formula & space group & case & functional & remark & result \\
\hline
RuW & #123 & - & revPBE & - & density of states within about 0.2 eV of the Fermi energy 0.955 states/eV per atom; average electron speed at the Fermi level 6.203 10⁵ m/s \\
Fe5Ni & Cmmm & at 7.5 GPa & PBEsol & - & density of states within about 0.2 eV of the Fermi energy 1.136 states/eV per atom; near-E$_F$ spin polarization -22.89 %; largest on-site spin moment 2.502 μ_B \\
NbVN & #156 & - & PBEsol & - & density of states within about 0.2 eV of the Fermi energy 0.474 states/eV per atom; average electron speed at the Fermi level 4.595 10⁵ m/s \\
TaZr & #65 & - & RPBE & - & density of states within about 0.2 eV of the Fermi energy 1.747 states/eV per atom; average electron speed at the Fermi level 3.981 10⁵ m/s; Hill-averaged shear modulus G$_H$ 32.43 GPa; Young's modulus E in the Hill approximation 89.96 GPa; Poisson's ratio (Hill) 0.387; v$_L$ (polycrystal) 4.006 km/s \\
AuCuO$_2$ & #166 & in the unit cell of CuInO$_2$ & PBE & - & density of states within about 0.2 eV of the Fermi energy 0.677 states/eV per atom; average electron speed at the Fermi level 2.364 10⁵ m/s \\
PtRh4Al5 & P4/m & - & BLYP & - & density of states within about 0.2 eV of the Fermi energy 0.259 states/eV per atom \\
VHfO$_4$ & #166 & - & r2SCAN & - & density of states within about 0.2 eV of the Fermi energy 0.476 states/eV per atom; near-E$_F$ spin polarization 100 %; largest on-site spin moment 1.143 μ_B \\
Ni5Si3 & Cmmm & - & TPSS & - & density of states within about 0.2 eV of the Fermi energy 0.442 states/eV per atom \\
TaZrYLu & #25 & pressure: 2 GPa & PW91 & - & density of states within about 0.2 eV of the Fermi energy 1.016 states/eV per atom; average electron speed at the Fermi level 2.477 10⁵ m/s \\
Sn2GeSi & Pmm2 & -1.5% biaxial strain in the (001) plane & PBE & doubtful & density of states within about 0.2 eV of the Fermi energy 0.062 states/eV per atom \\
BaSb$_2$ & #191 & - & PBE & - & density of states within about 0.2 eV of the Fermi energy 0.635 states/eV per atom; average electron speed at the Fermi level 4.874 10⁵ m/s \\
NbRuO$_4$ & #65 & +1.6% uniaxial deformation along [100] & AM05 & - & density of states within about 0.2 eV of the Fermi energy 0.577 states/eV per atom; near-E$_F$ spin polarization -37.60 %; largest on-site spin moment 0.765 μ_B \\
In$_2$ScP$_2$As & #187 & - & r2SCAN & doubtful & density of states within about 0.2 eV of the Fermi energy 0.093 states/eV per atom \\
VCr3Si4 & R3 & +0.8% biaxial strain in the (0001) plane & LDA & - & density of states within about 0.2 eV of the Fermi energy 0.892 states/eV per atom; strain energy 2.008 meV per atom; average in-plane normal stress (+ tensile, − compressive) 3.277 GPa \\
PbZnS$_2$ & #99 & - & WC & - & density of states within about 0.2 eV of the Fermi energy 0.151 states/eV per atom; average electron speed at the Fermi level 4.787 10⁵ m/s \\
Al$_2$In$_2$N$_3$P & #25 & (001)-plane biaxial strain: +0.75% & r2SCAN & - & density of states within about 0.2 eV of the Fermi energy 0.058 states/eV per atom; strain energy 0.786 meV per atom; average in-plane normal stress (+ tensile, − compressive) 1.097 GPa \\
InTi$_2$C MAX phase & - & - & PBEsol & - & density of states within about 0.2 eV of the Fermi energy 0.314 states/eV per atom \\
Al$_4$CuAg & #123 & - & PBEsol & - & density of states within about 0.2 eV of the Fermi energy 0.291 states/eV per atom \\
Zr$_4$C$_3$N & #166 & - & PBEsol & - & density of states within about 0.2 eV of the Fermi energy 0.167 states/eV per atom \\
HgTiNSb & P3m1 & - & PBE & doubtful & density of states within about 0.2 eV of the Fermi energy 0.133 states/eV per atom \\
CrNbO$_4$ (chromium niobate) & #119 & - & revTPSS & - & density of states within about 0.2 eV of the Fermi energy 0.073 states/eV per atom; near-E$_F$ spin polarization 72.18 %; largest on-site spin moment 2.784 μ_B \\
AgCu4NiSn2 & Amm2 & +1% biaxial strain in the (100) plane, other dimensions held & PBE & - & density of states within about 0.2 eV of the Fermi energy 0.393 states/eV per atom \\
Au4AgIn2Sn & Pmm2 & -1.5% uniaxial strain along [100] & LDA & - & density of states within about 0.2 eV of the Fermi energy 0.322 states/eV per atom \\
SnSi$_7$ & #156 & in the unit cell of GeSi$_7$ & PBEsol & - & density of states within about 0.2 eV of the Fermi energy 0.110 states/eV per atom \\
Al$_4$NAs$_2$Sb & #160 & - & PBE & - & density of states within about 0.2 eV of the Fermi energy 0.083 states/eV per atom \\
Cr3PtN & Pm-3m & +3.6% biaxial strain in the (111) plane & PBE & - & density of states within about 0.2 eV of the Fermi energy 1.295 states/eV per atom; near-E$_F$ spin polarization 1.70 %; largest on-site spin moment 0.676 μ_B; strain energy 38.41 meV per atom; average in-plane normal stress (+ tensile, − compressive) 14.08 GPa \\
SrTl & Pm-3m & - & PBE & - & density of states within about 0.2 eV of the Fermi energy 0.611 states/eV per atom; average electron speed at the Fermi level 7.547 10⁵ m/s; ħω_p (directional average) 5.376 eV; ρ$_{0λ}$ averaged over transport directions 13.92 10⁻¹⁶ Ω m² \\
SiGe & I-4m2 & - & LDA & - & density of states within about 0.2 eV of the Fermi energy 0.354 states/eV per atom; average electron speed at the Fermi level 13.32 10⁵ m/s \\
Co$_3$Fe$_3$Si$_2$ & #160 & -4.5% biaxial strain parallel to (0001), zero out-of-plane strain & WC & doubtful & density of states within about 0.2 eV of the Fermi energy 0.644 states/eV per atom; near-E$_F$ spin polarization -30.09 % \\
SnGe$_7$Si$_2$ & #160 & (0001)-plane biaxial strain: +1% & GFN1-xTB (tight binding) & - & density of states within about 0.2 eV of the Fermi energy 0.049 states/eV per atom \\
VTaCSi & R3m & - & r2SCAN & - & density of states within about 0.2 eV of the Fermi energy 0.877 states/eV per atom; average electron speed at the Fermi level 3.551 10⁵ m/s \\
L12 Cu$_3$Pd & #221 & (111)-plane biaxial strain: +1% & PBEsol & - & density of states within about 0.2 eV of the Fermi energy 0.379 states/eV per atom; average electron speed at the Fermi level 6.267 10⁵ m/s; strain energy 2.410 meV per atom; average in-plane normal stress (+ tensile, − compressive) 2.955 GPa \\